tungsten dinitride (space group P6_422, hexagonal), (11-20) face, 12.6 Å film
functional: DFT (LDA)
work function Φ: 5.30 eV